r2SCAN+rVV10 gives the reaction [C5H9O2]* + MoO2Cl2 → Cl* + [C5H9O2]MoO2Cl at a full inhibitor layer of pivalic acid (bound by tBuCOOH + OH* → C5H9O2* + H2O; 2.8 per nm²) on amorphous SiO2 with 4.1 OH per nm² (1.45 nm² cell) (remark: not checked against measurements; one patch of a glass that a learned potential made; the slab has a lower form) a transition-state energy referenced to the reactants at infinite separation of 1.08 eV, a ΔE‡ (from the adsorbed state) of 1.72 eV and a ΔE$_{rxn}$ (separated reactants → separated products) of 1.49 eV. optB88-vdW//r2SCAN+rVV10 gives the reaction Hf(NMe2)4 → Hf(NMe2)3* + NMe2* (Hf(NMe2)4 = tetrakis(dimethylamido)hafnium) at a full inhibitor layer of HCOOH (bound by HCOOH → CHO2* + ½ H2; 6.7 per nm²) on bare copper(111) (in-plane cell area 1.48 nm²) (remark: not checked against measurements; a lower path may exist; the inhibitors move aside, over an unknown barrier) a transition-state energy referenced to the reactants at infinite separation of -0.43 eV and a ΔE‡ (from the adsorbed state) of 0.72 eV. HSE06-D3(BJ)//r2SCAN+rVV10 gives the reaction O-H* + Ru(EtCp)2 → O-Ru(EtCp)* + EtCpH (Ru(EtCp)2 = bis(ethylcyclopentadienyl)ruthenium) at a full inhibitor layer of trimethoxy(propyl)silane (bound by Si(nPr)(OMe)3 + H* → SiC5H13O2* + CH4O; 2.0 per nm²), less one molecule per cell, on a-TiO$_2$ (4.1 OH/nm²) (in-plane cell area 1.46 nm²) (remark: not checked against measurements; one patch of a glass that a learned potential made) a transition-state energy referenced to the reactants at infinite separation of 0.94 eV, a ΔE‡ (from the adsorbed state) of 2.04 eV, a ΔE$_{TS}$ = E$_{TS}$(with inhibitor) − E$_{TS}$(without inhibitor), best site on each surface of 0.60 eV, an energy of the adsorbed products relative to the separated reactants of -0.01 eV and a ΔE$_{rxn}$ (separated reactants → separated products) of 1.70 eV. rev-vdW-DF2//r2SCAN+rVV10 gives the reaction Hf(OiPr)4 → Hf(OiPr)3* + OiPr* (Hf(OiPr)4 = tetraisopropoxohafnium) at a full inhibitor layer of butanethiol (bound by BuSH → C4H9S* + ½ H2; 5.7 per nm²), less one molecule per cell, on bare ruthenium(0001) (in-plane cell area 1.57 nm²) (remark: not checked against measurements; from a constrained structure, not a true saddle) a transition-state energy referenced to the reactants at infinite separation of 3.34 eV, a ΔE‡ (from the adsorbed state) of 4.19 eV and a ΔE$_{TS}$ = E$_{TS}$(with inhibitor) − E$_{TS}$(without inhibitor), best site on each surface of 5.52 eV.